First-principles data

According to HSE06 on r2SCAN geometries, an O atom (bonded to 2 In, 1 Ga and 1 Zn; 3.58 Å from the defect) at an O vacancy holding two H (charge +2; as one H on metal and a hydroxyl; the missing O was bonded to 2 In and 2 Zn; nearest metals In at 1.9 Å, In at 2.1 Å, Zn at 2.4 Å, Zn at 3.1 Å and Ga at 3.6 Å) in low-density a-InGaZnO4 model with ρ = 5.53 g·cm⁻³ (remark: such values missed their lab check; a learned potential made the glass) has a quadrupole coupling C_Q of ¹⁷O of 2.32 MHz.